Compound & Space group & Functional & Result \\
\hline
BaCo₂Zn₂B & P4/mmm & r2SCAN & shear modulus G 56 GPa; tensile modulus 136 GPa \\
BCl3 & P63/m & r2SCAN+rVV10 & bulk modulus B 8 GPa \\
RuBe & Pm3̄m & r2SCAN+rVV10 & magnetic moment 0.00 μ_B/atom \\
Sc₆AmO₁₂ & R3̄ & r2SCAN & crystallographic density Dx 5.23 g/cm3; energy relative to the most stable decomposition products 61 meV/atom; energy of cohesion 6.66 eV/atom \\
Hf₄Os₅P₃ & Amm2 & r2SCAN & formation enthalpy -0.49 eV/atom \\
PaCI & C2/m & r2SCAN+rVV10 & formation enthalpy -0.88 eV/atom \\
Ag₃F₈ & C2/m & HSE06 & calculated electronic band gap 1.04 eV \\
YCl₂F & P6₃/mmc & r2SCAN+rVV10 & V/N 21.1 Å^3/atom \\